Compound, Case, Method, Remark, "Chlorine binding energy (positive when bound, relative to the free atom) for a charge-conserving reaction at q = 0 [eV]", "Energy required to remove the Cl atom to a free atom, with the Fermi level at the VBM of amorphous Si3N4 [eV]", "Energy gain on capture of a free Cl atom (positive if bound), Fermi level at the centre of the a-Si3N4 gap [eV]", Binding energy with respect to atomic Cl (positive = exothermic binding) at E_F = E_C of amorphous Si3N4 [eV]
Si dangling bond (backed by three N) with added Cl near the interface of SiO2 on Si3N4 (model 2), "a-Si3N4 side of interface 1, d = 2.3 Å", r2SCAN, "one site in one model; the site was built around H, so may be tight; a lower structure may be missing; not checked against measurements", 4.35, 3.68, 4.35, 2.92